DFT results

Within DFT-r2SCAN, La2 O5 Re1 (space group I4/m) (temp. 600 K) is found to have a lattice thermal conductivity of 3.2 W/(m K), an isotopically pure lattice thermal conductivity of 3.2 W/(m K), a lattice thermal conductivity in 100 nm grains of 2.4 W/(m K), a lattice thermal diffusivity of 1.2 mm²/s, an isochoric heat capacity of 2.59 MJ/(m³ K) and a heat capacity weighted anharmonic linewidth percent of frequency of 5.8.
Within r2SCAN+SOC, n-type carriers in β-CaAlF₅ is found to have a Seebeck coefficient at 900 K (doping 1e+18 per cm³) of -565 μV/K, a Seebeck coefficient at 900 K (doping 1e+19 per cm³) of -368 μV/K and a Seebeck coefficient at 900 K (doping 1e+20 per cm³) of -182 μV/K.
Within HSE06+SOC, electrons in NH6PO4 (space group I-42d) is found to have a highest power factor over relaxation time (300 K) of 3.0 ×10¹⁰ W/(m K² s), a highest power factor over relaxation time (600 K) of 8.4 ×10¹⁰ W/(m K² s) and a highest power factor over relaxation time (900 K) of 15 ×10¹⁰ W/(m K² s).
Mo1 S1 Te1 (space group R3m) (temp. 300 K) was studied in r2SCAN+rVV10, where its median free path (heat carriers) equals 110 nm, its median speed (heat carriers) equals 2.6 km/s and its median lifetime (heat carriers) equals 35 ps.
Within DFT-r2SCAN, C2 Ta3 (space group R3̄m) is found to have a root mean square Fermi speed of 0.75 ×10⁶ m/s, a coupling weighted logarithmic mean phonon energy of 26 meV, a coupling weighted root mean square phonon energy of 44 meV, a lambda times mean square phonon energy of 720 meV², a phonon energy below which half of lambda lies of 20 meV and a highest phonon energy of 84 meV.
cuspidine (Ca₄Si₂O₇F₂) (temp. 300 K) was studied in DFT-r2SCAN, where its lattice thermal conductivity equals 1.6 W/(m K), its isotopically pure lattice thermal conductivity equals 1.6 W/(m K), its lattice thermal conductivity in 100 nm grains equals 1.5 W/(m K), its lattice thermal diffusivity equals 0.70 mm²/s, its isochoric heat capacity equals 2.27 MJ/(m³ K) and its heat capacity weighted anharmonic linewidth percent of frequency equals 5.7.
Within DFT-r2SCAN, Ba1 O3 Zr1 (space group R3̄c) is found to have a nearest neighbours (Zr–O) of 2.10 Å and a nearest neighbours (Ba–O) of 2.93 Å.
Al2 Ca1 P4 Sr2 (space group C2/m) (temp. 300 K) was studied in DFT-r2SCAN, where its median speed (heat carriers along the best direction) equals 2.0 km/s and its median lifetime (heat carriers along the best direction) equals 5.8 ps.
tetragonal SrTiO3 (space group I4/mcm) was studied in DFT-r2SCAN, where its nearest neighbours (Ti–O) equals 1.96 Å and its nearest neighbours (Sr–O) equals 2.67 Å.
Cu2 Se3 Si1 Te1 Zn1 (space group Cm) was studied in DFT-r2SCAN, where its elastic constant (C11) equals 118 GPa, its elastic constant (C12) equals 32.9 GPa, its elastic constant (C13) equals 54.4 GPa, its elastic constant (C22) equals 110 GPa, its elastic constant (C23) equals 54.9 GPa and its elastic constant (C33) equals 91.9 GPa.
Within DFT-r2SCAN, Ba1 O17 Si5 Y4 (space group P2₁/m) is found to have an electron Frohlich coupling of 2.58, an electron polaron binding of 159 meV, an electron polaron mass of 0.84 m_e and a mean longitudinal polar phonon of 59 meV.
As1 Li3 (space group P6₃/mmc) (temp. 300 K) was studied in DFT-r2SCAN, where its lattice thermal conductivity (a) equals 3.4 W/(m K), its lattice thermal conductivity (b) equals 3.4 W/(m K) and its lattice thermal conductivity (c) equals 3.3 W/(m K).
Ag2 Ba1 F8 Sn1 (space group P2/m) was studied in DFT-r2SCAN, where its electron Frohlich coupling equals 4.52, its electron polaron binding equals 152 meV, its electron polaron mass equals 1.7 m_e, its hole Frohlich coupling equals 17.2 and its mean longitudinal polar phonon equals 31 meV.
Cd2ZnTe3 (space group Cc) was studied in r2SCAN+rVV10 and r2SCAN, where its strongest infrared line equals 145 cm-1, its strongest infrared line's intensity equals 145 km/mol, its total infrared intensity equals 766 km/mol and its highest polar longitudinal frequency equals 190 cm-1.
Ga2 Pd1 Y1 (space group Cmcm) was studied in DFT-r2SCAN, where its superconducting gap equals 0.019 meV, its London penetration depth equals 52 nm, its coherence length equals 4900 nm, its Sommerfeld coefficient with phonon enhancement equals 4.8 mJ/(K² mol of formula units), its states of both spins at Fermi level equals 0.37 per eV per atom and its plasma energy equals 4.4 eV.
Within r2SCAN+SOC, Ge3 Li1 Sr2 (space group Fmmm) (remark: The undoped crystal's own electrons and holes change the coefficient by 10 μV/K or more up to 10²⁰ per cm³ at 300 K, up to 10²¹ at 600 K and up to 10²¹ at 900 K, and the second set's often at heavier doping and lower temperature too. Those values, of which some even have their sign reversed, hang on the overlap, and on giving electrons and holes the same relaxation time. r2SCAN can close a real gap. HSE06 gives these bands no gap) is found to have a undoped conductivity over relaxation time (a, 300 K) of 56 ×10¹⁸ per Ω m s, a undoped conductivity over relaxation time (a, 600 K) of 60 ×10¹⁸ per Ω m s, a undoped conductivity over relaxation time (a, 900 K) of 65 ×10¹⁸ per Ω m s, a undoped conductivity over relaxation time (b, 300 K) of 28 ×10¹⁸ per Ω m s, a undoped conductivity over relaxation time (b, 600 K) of 30 ×10¹⁸ per Ω m s and a undoped conductivity over relaxation time (b, 900 K) of 33 ×10¹⁸ per Ω m s.